Simulation summary

With r2SCAN meta-GGA, we obtain for SrMn2P2 [I4/mmm] an average on-site IFC (Sr) of 46 N/m, an average on-site IFC (Mn) of 133 N/m and an average on-site IFC (P) of 124 N/m.

With r2SCAN meta-GGA, we obtain for Al2Mg2BaN4 [Cm] an average on-site IFC (Ba) of 121 N/m, an average on-site IFC (Mg) of 195 N/m, an average on-site IFC (Al) of 288 N/m and an average on-site IFC (N) of 232 N/m.

Calculations on TlBS2 [R-3m] with r2SCAN meta-GGA yield an average on-site IFC (Tl) of 25 N/m, an average on-site IFC (B) of 243 N/m and an average on-site IFC (S) of 181 N/m.

Calculations on MgSi23 [Pm-3n] with r2SCAN meta-GGA yield an average on-site IFC (Mg) of 11 N/m and an average on-site IFC (Si) of 198 N/m.

Calculations on W2CrTe2Se4 [Pc] with r²SCAN+rVV10 yield an average on-site IFC (Cr) of 148 N/m, an average on-site IFC (W) of 349 N/m, an average on-site IFC (Te) of 111 N/m and an average on-site IFC (Se) of 195 N/m.

Calculations on GeTa2O6 [Cc] with r2SCAN meta-GGA yield an average on-site IFC (Ge) of 174 N/m, an average on-site IFC (Ta) of 518 N/m and an average on-site IFC (O) of 230 N/m.

With r2SCAN meta-GGA, we obtain for PdEu2H4 [Pnma] an average on-site IFC (Eu) of 74 N/m, an average on-site IFC (Pd) of 116 N/m and an average on-site IFC (H) of 46 N/m.

Calculations on AgBiW2O8 [I-4] with r2SCAN meta-GGA yield an average on-site IFC (Ag) of 55 N/m, an average on-site IFC (Bi) of 116 N/m, an average on-site IFC (W) of 944 N/m and an average on-site IFC (O) of 243 N/m.

With r²SCAN+U+rVV10, we obtain for Co(HSeO3)2·2H2O [P21/c] an average on-site IFC (Co) of 186 N/m, an average on-site IFC (H) of 245 N/m, an average on-site IFC (Se) of 551 N/m and an average on-site IFC (O) of 354 N/m.

With r²SCAN+U, we obtain for ZrMnCa2O6 [P21/c] an average on-site IFC (Ca) of 118 N/m, an average on-site IFC (Mn) of 442 N/m, an average on-site IFC (Zr) of 371 N/m and an average on-site IFC (O) of 194 N/m.

With r²SCAN+rVV10, we obtain for Ta2Te3 [C2/m] an average on-site IFC (Ta) of 194 N/m and an average on-site IFC (Te) of 138 N/m.

Calculations on ScZr3Sb2 [I4mm] with r2SCAN meta-GGA yield an average on-site IFC (Sc) of 95 N/m, an average on-site IFC (Zr) of 137 N/m and an average on-site IFC (Sb) of 150 N/m.

With r²SCAN+U, we obtain for W3O8 [Pbam] an average on-site IFC (W) of 569 N/m and an average on-site IFC (O) of 236 N/m.

With r²SCAN+rVV10, we obtain for ZnBa2PN [P21/m] an average on-site IFC (Ba) of 77 N/m, an average on-site IFC (Zn) of 133 N/m, an average on-site IFC (P) of 91 N/m and an average on-site IFC (N) of 114 N/m.

Calculations on InCoF5 [C2/c] with r²SCAN+U yield an average on-site IFC (Co) of 222 N/m, an average on-site IFC (In) of 311 N/m and an average on-site IFC (F) of 121 N/m.

Calculations on ordered Ba0.25Sr0.75Te [Pm-3m] with r²SCAN+rVV10 yield an average on-site IFC (Ba) of 82 N/m, an average on-site IFC (Sr) of 55 N/m and an average on-site IFC (Te) of 63 N/m.

With r2SCAN meta-GGA, we obtain for Ba4Ir3O10 [P21/c] an average on-site IFC (Ba) of 88 N/m, an average on-site IFC (Ir) of 558 N/m and an average on-site IFC (O) of 169 N/m.

Calculations on AgNa3S2 [Ibam] with r2SCAN meta-GGA yield an average on-site IFC (Na) of 42 N/m, an average on-site IFC (Ag) of 83 N/m and an average on-site IFC (S) of 94 N/m.

Calculations on InTlS2 [R-3m] with r2SCAN meta-GGA yield an average on-site IFC (Tl) of 24 N/m, an average on-site IFC (In) of 105 N/m and an average on-site IFC (S) of 86 N/m.

With r²SCAN+U, we obtain for Co3Mg2CuO8 [R3m] an average on-site IFC (Cu) of 170 N/m, an average on-site IFC (Mg) of 213 N/m, an average on-site IFC (Co) of 487 N/m and an average on-site IFC (O) of 250 N/m.

Calculations on CoInTiS3 [P21/m] with r²SCAN+rVV10 yield an average on-site IFC (Co) of 138 N/m, an average on-site IFC (In) of 26 N/m, an average on-site IFC (Ti) of 173 N/m and an average on-site IFC (S) of 131 N/m.

With r2SCAN meta-GGA, we obtain for Pd4Ca3Ge4 [Immm] an average on-site IFC (Ca) of 53 N/m, an average on-site IFC (Pd) of 104 N/m and an average on-site IFC (Ge) of 130 N/m.

With r²SCAN+rVV10, we obtain for C6H8MnN10O2 [Aea2] an average on-site IFC (Mn) of 133 N/m, an average on-site IFC (C) of 868 N/m, an average on-site IFC (O) of 444 N/m, an average on-site IFC (N) of 641 N/m and an average on-site IFC (H) of 234 N/m.

Calculations on Cr4AlCuS8 [F-43m] with r2SCAN meta-GGA yield an average on-site IFC (Cu) of 71 N/m, an average on-site IFC (Al) of 186 N/m, an average on-site IFC (Cr) of 196 N/m and an average on-site IFC (S) of 162 N/m.